gaseous Sb(SiMe3)Cl2 (name: dichloro(trimethylsilyl)antimony) was studied in binary-encounter-Bethe (BEB) theory on Hartree-Fock orbitals with an ωB97M-V threshold (remark: this method missed its lab check), where its peak total electron-impact ionization cross section equals 22.2 Å².

Within binary-encounter-Bethe (BEB) theory on G0W0 levels//ωB97X-D3(BJ), gaseous BiBr (name: bismuth monobromide) (remark: this method missed its lab check) is found to have a peak total electron-impact ionization cross section of 9.98 Å².

Within binary-encounter-Bethe (BEB) theory on Hartree-Fock orbitals with an ωB97M-V threshold, gaseous ZnF(acac) (name: (acetylacetonato)fluorozinc) (remark: this method missed its lab check) is found to have a peak total electron-impact ionization cross section of 16.0 Å².

Within binary-encounter-Bethe (BEB) theory on G0W0 levels//ωB97X-D3(BJ), gaseous GaFBr (name: bromofluorogallium) (remark: this method missed its lab check) is found to have a peak total electron-impact ionization cross section of 8.15 Å².

Within binary-encounter-Bethe (BEB) theory on Hartree-Fock orbitals with an ωB97M-V threshold, gaseous SbH2(iPr) (name: dihydrido(isopropyl)antimony) (remark: this method missed its lab check) is found to have a peak total electron-impact ionization cross section of 13.6 Å².

gaseous allyl (name: allyl radical) was studied in binary-encounter-Bethe (BEB) theory on G0W0 levels//ωB97X-D3(BJ) (remark: this method missed its lab check), where its peak total electron-impact ionization cross section equals 8.09 Å².

gaseous ZnHEt (name: ethylhydridozinc) was studied in binary-encounter-Bethe (BEB) theory on Hartree-Fock orbitals with an ωB97M-V threshold (remark: this method missed its lab check), where its peak total electron-impact ionization cross section equals 9.00 Å².

gaseous GeCl3(OEt) (name: trichloro(ethoxy)germane) was studied in binary-encounter-Bethe (BEB) theory on G0W0 levels//ωB97X-D3(BJ) (remark: this method missed its lab check), where its peak total electron-impact ionization cross section equals 20.0 Å².

gaseous SeOBr (name: bromooxoselenium) was studied in binary-encounter-Bethe (BEB) theory on Hartree-Fock orbitals with an ωB97M-V threshold (remark: this method missed its lab check), where its peak total electron-impact ionization cross section equals 8.47 Å².

Within binary-encounter-Bethe (BEB) theory on G0W0 levels//ωB97X-D3(BJ), gaseous Ni(dmap)2 (name: bis(1-dimethylamino-2-propoxo)nickel) (remark: not checked against measurements) is found to have a peak total electron-impact ionization cross section of 42.6 Å² and an electron energy at the peak of the ionization cross section of 80 eV.

Within binary-encounter-Bethe (BEB) theory on G0W0 levels//ωB97X-D3(BJ), gaseous RuCl(CO)3 (name: tricarbonylchlororuthenium) (remark: not checked against measurements) is found to have a peak total electron-impact ionization cross section of 18.2 Å² and an electron energy at the peak of the ionization cross section of 82 eV.

Within binary-encounter-Bethe (BEB) theory on G0W0 levels//ωB97X-D3(BJ), gaseous FeF (name: iron monofluoride) (remark: not checked against measurements; a ground state's spin is unsure) is found to have a peak total electron-impact ionization cross section of 5.13 Å² and an electron energy at the peak of the ionization cross section of 98 eV.

Within binary-encounter-Bethe (BEB) theory on Hartree-Fock orbitals with an ωB97M-V threshold, gaseous NbF5(NMe3) (name: pentafluoro(trimethylamine)niobium) (remark: not checked against measurements) is found to have a peak total electron-impact ionization cross section of 16.9 Å² and an electron energy at the peak of the ionization cross section of 102 eV.

Within binary-encounter-Bethe (BEB) theory on G0W0 levels//ωB97X-D3(BJ), gaseous Sc(MeCp)2 (name: bis(methylcyclopentadienyl)scandium) (remark: not checked against measurements) is found to have a peak total electron-impact ionization cross section of 35.6 Å² and an electron energy at the peak of the ionization cross section of 70 eV.

gaseous GeMe2Et (name: ethyldimethylgermanium) was studied in binary-encounter-Bethe (BEB) theory on G0W0 levels//ωB97X-D3(BJ) (remark: this method missed its lab check), where its peak total electron-impact ionization cross section equals 16.9 Å².

gaseous SnHBr2 (name: dibromohydridotin) was studied in binary-encounter-Bethe (BEB) theory on Hartree-Fock orbitals with an ωB97M-V threshold (remark: this method missed its lab check), where its peak total electron-impact ionization cross section equals 12.2 Å².

gaseous Zr(MeCp)Me (name: methyl(methylcyclopentadienyl)zirconium) was studied in binary-encounter-Bethe (BEB) theory on G0W0 levels//ωB97X-D3(BJ) (remark: not checked against measurements), where its peak total electron-impact ionization cross section equals 25.3 Å² and its electron energy at the peak of the ionization cross section equals 66 eV.

Within binary-encounter-Bethe (BEB) theory on G0W0 levels//ωB97X-D3(BJ), gaseous GeCl3(NC4H8) (name: trichloro(pyrrolidino)germane) (remark: this method missed its lab check) is found to have a peak total electron-impact ionization cross section of 25.9 Å².

Within binary-encounter-Bethe (BEB) theory on G0W0 levels//ωB97X-D3(BJ), gaseous BMe3(NHMe2) (name: (dimethylamine)trimethylboron) (remark: this method missed its lab check) is found to have a peak total electron-impact ionization cross section of 21.3 Å².

gaseous Ir(O2CH)2 (name: bis(formato)iridium) was studied in binary-encounter-Bethe (BEB) theory on G0W0 levels//ωB97X-D3(BJ) (remark: not checked against measurements), where its peak total electron-impact ionization cross section equals 16.9 Å² and its electron energy at the peak of the ionization cross section equals 86 eV.

gaseous MoO(OEt) (name: ethoxooxomolybdenum) was studied in binary-encounter-Bethe (BEB) theory on G0W0 levels//ωB97X-D3(BJ) (remark: not checked against measurements), where its peak total electron-impact ionization cross section equals 14.5 Å² and its electron energy at the peak of the ionization cross section equals 79 eV.

gaseous Co(CO)(NO)(N2) (name: carbonyl(dinitrogen)(nitrosyl)cobalt) was studied in binary-encounter-Bethe (BEB) theory on G0W0 levels//ωB97X-D3(BJ) (remark: not checked against measurements; spin-contaminated), where its peak total electron-impact ionization cross section equals 13.5 Å² and its electron energy at the peak of the ionization cross section equals 100 eV.

Within binary-encounter-Bethe (BEB) theory on Hartree-Fock orbitals with an ωB97M-V threshold, gaseous FNO2 (name: nitryl fluoride) (remark: this method missed its lab check) is found to have a peak total electron-impact ionization cross section of 4.71 Å².

Within binary-encounter-Bethe (BEB) theory on Hartree-Fock orbitals with an ωB97M-V threshold, gaseous AlBr3(CO) (name: tribromo(carbonyl)aluminium) (remark: this method missed its lab check) is found to have a peak total electron-impact ionization cross section of 16.3 Å².